{"formula": "TiGaCr3Se8", "sg": "R3m", "case": "spins up-up-down", "xc": "r2SCAN", "computed Eg [eV]": 0.62}
{"formula": "MnGe2", "sg": "I4/mcm", "xc": "HISS", "computed Eg [eV]": 0.00}
{"formula": "Co2LiSbSe4", "sg": "I-42m", "case": "-0.5% biaxial strain in the (001) plane", "xc": "r2SCAN", "computed Eg [eV]": 0.00}
{"formula": "BeRbP", "sg": "P6_3/mmc", "xc": "HSE06", "computed Eg [eV]": 1.57}
{"formula": "Sn4Ti6Zr", "sg": "R-3m", "case": "-2% biaxial strain in the (0001) plane", "xc": "PBEsol", "computed Eg [eV]": 0.00}
{"formula": "Al2Ca2O5", "sg": "Immm", "case": "on the lattice of Sr2Al2O5", "xc": "HSE06", "computed Eg [eV]": 3.70}
{"formula": "scheelite-type ZnSrF4", "case": "+1.5% biaxial strain in the (100) plane", "xc": "r2SCAN", "computed Eg [eV]": 5.86}
{"formula": "Sc5C3N", "sg": "P6_3mc", "xc": "r²SCANh", "computed Eg [eV]": 0.70}